First-principles data

| Compound | Method | Remark | Activation barrier from the adsorbed reactant [eV] |
|---|---|---|---|
| reaction CNH2* → NH2* + C* on Al-terminated D023-ZrAl3(110) | optB88-vdW//rev-vdW-DF2 | the same calculation in rev-vdW-DF2 missed its lab check | 0.58 |